CoPtSi4 in R-3m, (11-20) surface, 7.8 Å film by DFT-LDA -> WF 5.25 eV
TaS2, Nb(Ta) in a sheet, 8.33% Nb by RPBE -> WF 5.15 eV
PtNiGe2 in P21/m, (0 1 0) face, 7.2 Å film by DFT (PBEsol) -> WF 4.77 eV
MgAgAs-type YAuPb, (1 1 0) face, 11.9 Å film by DFT (PBEsol) -> WF 3.97 eV
CoAuAgGa in P4mm, (1 1 0) face, 8.2 Å film by DFT (PBEsol) -> WF 4.76 eV
VMoN2 in P-6m2, (11-20) face, 5.6 Å film by DFT (PBE) -> WF 4.31 eV
BiSbTe3, neutral Bi-on-Te antisite (next to 3 Bi and 3 Sb) in a sheet, 20-atom cell by PBE+D3(BJ) -> WF 4.99 eV
ordered Hf0.5Ti0.5WO4 in Cmmm, (0 1 0) face, 10.3 Å film by r2SCAN meta-GGA -> WF 4.72 eV
Cu4Zn in I4/m, (110) surface, 4.1 Å film by DFT (PBE) -> WF 4.21 eV
InSn in Cmme, (0 1 0) face, 6.9 Å film by r2SCAN meta-GGA -> WF 4.02 eV
PbBi in P4/mmm, (110) surface, 7.3 Å film by DFT (PBEsol) -> WF 4.01 eV
Pd2InSb, (100) film, about 8 Å thick (on the ordered crystal's own axes), with Al for the outermost In by r2SCAN meta-GGA -> WF 4.65 eV